With r2SCAN+rVV10//rev-vdW-DF2, we obtain for the reaction Mo(PhMe)2* → Mo(PhMe)* + PhMe* on Mo(110) (remark: this method puts whole depositions too far uphill) a Δ<sub>r</sub>E for separately adsorbed species of -3.57 eV.
With DD-r2SCAN, we obtain for the vacancy–Sn complex (Va<sub>O</sub>–Sn<sub>Ga</sub>) in InGaZnO<sub>4</sub> in P2/m, No. 10 (ordered cation arrangement, most stable geometry at each charge q) (remark: the pair may not be bound; not checked against measurements) an Ω<sub>rel</sub> for q = +3 with E<sub>F</sub> at the valence-band maximum of 19.9 Å³, a trace of the relaxation volume tensor for q = +3, E<sub>F</sub> at the CBM of 30.9 Å³, a strain derivative of the defect formation energy, dE_f/dε, for biaxial tension in the (001) plane, q = +3, E<sub>F</sub> at the VBM of 110 meV/% and a formation energy strain slope, uniaxial tension ∥ [100], q = +3, E<sub>F</sub> − E<sub>VBM</sub> = 0 of -15 meV/%.
Calculations on SF6 adsorbed on hydroxylated monoclinic HfO2(-111), with 2.3 terminal OH, 2.3 bridging OH and 2.3 H2O per nm² (coverage 0.76 per nm², intact) with r2SCAN+rVV10 (remark: not checked against measurements) yield an E<sub>ad</sub> (negative values indicate attraction to the surface) of -0.38 eV.
Calculations on gaseous Al(PH3) (name: (phosphine)aluminium) with binary-encounter-Bethe (BEB) theory on Hartree-Fock orbitals with an ωB97M-V threshold (remark: not checked against measurements) yield an electron collisional ionisation rate coefficient in a Maxwellian plasma with kT_e = 2 eV of 3.9e-15 m³/s, an electron collisional ionisation rate coefficient in a Maxwellian plasma with kT_e = 3 eV of 1.4e-14 m³/s, an electron collisional ionisation rate coefficient in a Maxwellian plasma with kT_e = 5 eV of 4.4e-14 m³/s and an electron collisional ionisation rate coefficient in a Maxwellian plasma with kT_e = 10 eV of 1.3e-13 m³/s.
Calculations on Zr on Ru's site in amorphous Ru50Ta50 (mean over sites) with PBEsol on r2SCAN geometries (remark: not checked against measurements; a learned potential made the glass; only 2 sites gave a value; sites were chosen for an easy hop of the host's atom) yield a barrier to jump into a neighbouring Ru vacancy of 0.12 eV.
With r2SCAN+rVV10, we obtain for a supported Co_5 cluster on bare TiC(100) (no reaction with the surface) (remark: this method missed its lab check; rests on an intact structure that is metastable against reacting with the surface) an energy of the heaped or upright form less the flat-lying form of -0.12 eV.
With PBEsol on r2SCAN geometries, we obtain for Ru migration by the vacancy mechanism in Al3Sc in Pm-3m (on Al's site, paired with a vacancy of Al) (remark: not checked against measurements; activation energies built on it missed their lab check) an activation energy for migration in three dimensions of 2.00 eV and an energy of the highest solute–vacancy exchange transition state above the lowest-energy solute–vacancy pair of 2.00 eV.
With HSE06 on r2SCAN geometries, we obtain for an In atom (neighbours O at 2.02, 2.14, 2.19, 2.26 and 2.29 Å; H at 1.94 Å; nearest metal In at 3.07 Å; 1.94 Å from the defect) at an O vacancy holding two H (charge +2; as one H on metal and a hydroxyl; the missing O was bonded to 3 In and 1 Zn; nearest metals In at 2.0 Å, Zn at 2.1 Å, In at 2.3 Å, In at 2.7 Å and Ga at 3.1 Å) in amorphous In-Ga-Zn oxide (In:Ga:Zn = 4:2:3) (remark: such values missed their lab check, which had only other elements; a learned potential made the glass; the sign means little, as η is near 1) a ¹¹⁵In quadrupole coupling C_Q (eQV_zz/h) of 226 MHz and a quadrupole asymmetry parameter η of 0.95.
With DFT (PBEsol), we obtain for tetragonal (P42/nmc) Hf<sub>0.5</sub>Zr<sub>0.5</sub>O<sub>2</sub>:Cr with Cr at a cation-site fraction of 18.8% and compensating V_O at an O-site fraction of 4.69% (unstressed, disorder represented by a single Hf<sub>13</sub>Zr<sub>13</sub>Cr<sub>6</sub>O<sub>61</sub> quasirandom cell) (remark: the same calculation in r2SCAN+rVV10 missed its lab check; the tetragonal cell is distorted, and is tetragonal only on average; the gap is narrow, which makes responses unsure) a direction-averaged clamped-strain static permittivity of 27.7, a lowest principal static dielectric constant at constant strain of 23.1, a middle eigenvalue of the static dielectric tensor at fixed strain of 27.1 and a maximum principal value of the clamped static dielectric tensor (constant strain) of 32.7.
With transition-state theory on rev-vdW-DF2//r2SCAN+rVV10, we obtain for HfCl4 adsorbed on a full inhibitor layer of 1-hexene (bound by BuCHCH2 → C6H11* + ½ H2; 3.4 per nm²) on clean tungsten (110) surface (1.48 nm² supercell) (remark: not checked against measurements; with estimated vibrations) a log10 of the rate coefficient for molecular desorption in s⁻¹ at 150 °C of 12.4.
Calculations on an In atom (with a share of the trapped electrons; neighbours O at 2.03, 2.10 and 2.16 Å; nearest metal Zn at 2.67 Å; 1.83 Å from the defect) at an O vacancy (charge 0; the missing O was bonded to 3 In and 1 Zn; nearest metals Zn at 1.7 Å, In at 1.8 Å, In at 2.2 Å, In at 2.6 Å and Zn at 3.5 Å) in a-In–Ga–Zn–O with cation ratio In:Ga:Zn = 2:1:1 with HSE06 on r2SCAN geometries (remark: such values missed their lab check, which had only other elements; a learned potential made the glass) yield a ¹¹⁵In quadrupole coupling C_Q (eQV_zz/h) of -236 MHz and a quadrupole asymmetry parameter η of 0.44.
Calculations on a Zn atom (bonded to 4 O at 1.91 to 2.21 Å) in a-In–Ga–Zn–O with cation ratio In:Ga:Zn = 5:1:3 (melt-quench model no. 1, without defects) with HSE06 on r2SCAN geometries (remark: such values missed their lab check; a learned potential made the glass) yield a ⁶⁷Zn quadrupole coupling C_Q (eQV_zz/h) of -27.9 MHz.
With DFT (r2SCAN), we obtain for polar orthorhombic (Pca21) Hf0.5Zr0.5O2 with Al on 6.25% of the cation sites and compensating vacancies on 1.56% of the O sites ((111) film at -1% biaxial strain, one quasi-random Hf15Zr15Al2O63 cell, single domain, axis 1 the long one and 3 along the polarization as counted from fluorite) (remark: not checked against measurements) an out-of-plane d<sub>33</sub>,f of a substrate-clamped film of -6.96 pm/V.
With PW6B95-D3(BJ)//ωB97X-D3(BJ), we obtain for the gas-phase reaction H2O + Si(O)(OSiH3)2 → Si(OH)2(OSiH3)2 (second reactant: a molecular model of a silanone, which is an Si=O; surface modeled: silica) (remark: not checked against measurements) a ΔH<sub>rxn</sub> at 298 K of -293.6 kJ mol⁻¹.
Calculations on a two-atom system of uncharged Be and Xe in free space (spin-polarized (unrestricted), lowest state found) with scalar-relativistic LDA (remark: unlike r2SCAN's) yield a difference between the numbers of majority- and minority-spin electrons at 1 Å of 0.00, a difference between the numbers of majority- and minority-spin electrons at 1.1 Å of 0.00 and a difference between the numbers of majority- and minority-spin electrons at 1.6 Å of 0.00.
Calculations on O-site Cl in amorphous Ga-Zn mixed oxide ([Ga]:[Zn] = 1:2) (O site originally coordinated by two Ga at 1.83 and 1.85 Å and one Zn at 1.99 Å) with DD-PBE0 (remark: a learned potential made the glass; not checked against measurements; one site in one model; includes a lasting rearrangement of the glass) yield an O vacancy filling energy relative to ½Cl<sub>2</sub> (q = 0 empty, q = +1 filled, E<sub>F</sub> at the CBM, negative if exothermic) of -1.21 eV and an O vacancy filling energy relative to ½Cl<sub>2</sub> (q = +2 empty, q = +1 filled, E<sub>F</sub> at the CBM, negative if exothermic) of -3.80 eV.